PBEsol predicts that Ba4SSe3 (R-3m) has a harmonic mean of the directional hole effective masses of 0.490 m₀, a G_VRH of 23.50 GPa, a VRH Young's modulus of 59.34 GPa, an elastic constant C11 of 71.19 GPa and an elastic constant C12 of 22.98 GPa.

PET-MAD-S 1.6 (machine-learned potential) gives double perovskite CaHe2ZrF6 a frequency of the lowest Γ-point optical mode (negative values denote imaginary frequencies) of 32.84 1/cm.

HSE06 predicts that Zr6CuSn (Pm-3) has a ΔHf of -0.17 eV/atom.

PBEsol predicts that LaZr2Ga2 (I4/mmm, no. 139) has a bulk modulus K of 85 GPa.